| Crystal | Space group | Functional | Remark | Result |
|---|---|---|---|---|
| BiSeBr | Pnma | r²SCAN+rVV10 with independent particles and r²SCAN+rVV10's gap, where absorption reaches 1 per μm | by direct transitions alone, 0.15 eV above the indirect gap | absorption onset (α = 1 μm⁻¹) 2.02 eV |
| Fe2RuIr intermetallic | I4/mmm | r2SCAN | - | maximum local magnetic moment 3.29 μB; saturation magnetisation μ_0M_s 0.00 T; unsigned degree of spin polarisation at E_F 0.0 %; energy of the lowest non-ferromagnetic order relative to the ferromagnetic state -43 meV per magnetic atom |
| Pt2Al intermetallic | Pnma | r²SCAN+rVV10 | - | width of the spectral range with hyperbolic behavior 0.00 eV; CIELAB chroma 4; lightness L* 80; CIELAB a* 0.00; b* 4; minimum ħω_p over polarizations 3.33 eV |
| scandium iridium antimonide (ScIrSb) | F-43m | r2SCAN | - | room-temperature resistivity 28.8 μΩ cm |
| Ga3Ge4P3 | Imm2 | an optimally tuned hybrid (PBE-based, with a spin-orbit correction) | - | min. direct gap minus E_g (optimally tuned hybrid DFT) 0.24 eV |
| 1T-Lu2CCl2 | - | r²SCAN+D4 | - | crystal density 7.05 g/cc; energy relative to competing phases -51 meV per atom |
| Rb2CdGeO4 | I-4 | r2SCAN | - | magnetization M 0.00 μ_B/atom |
| LiMgInSn intermetallic | P4mm | PBEsol | - | V/N 21.4 Å³/atom |
| Hg3ZrS2Cl6 | P2_1/c | HSE06+D3 | - | formation enthalpy -1.19 eV atom⁻¹ |
| Ag3Tl7 intermetallic | P6_3mc | PBEsol, quasi-harmonic to first order | - | orientationally averaged linear TEC α at room temperature (GGA-PBEsol) 32.6 10⁻⁶/K; mode-averaged Grüneisen parameter at room temperature calculated with the PBEsol functional 2.58; thermal pressure coefficient αK_T at room temperature (PBEsol) 4.29 MPa/K |
| magnesium osmium boride (MgOsB4) | Cmmm | PBE | - | V/N 9.6 Å³/atom |
| rock-salt ScP | Fm-3m | r2SCAN | - | 300 K resistivity of 8-nm-wide square nanowires calculated with the r²SCAN functional 61.9 μΩ cm |
| barium iridium phosphide (BaIrP) | P2_13 | r2SCAN | - | crystal density 8.71 g/cc; cohesion energy 5.27 eV atom⁻¹; electronic DOS g(E_F) 0.28 per eV per atom |
| CaPd2Zn3 intermetallic | P6/mmm | r2SCAN | - | width of the spectral range with hyperbolic behavior 0.00 eV; CIELAB chroma 19; lightness L* 87; CIELAB a* -2; b* 19; minimum ħω_p over polarizations 5.17 eV |
| Sc2TiGeC2 | P6_3/mmc | r2SCAN | - | V/N 14.2 Å³/atom |
| lithium cadmium antimonide (LiCdSb) | F-43m | r2SCAN | - | V/N 24.9 Å³/atom |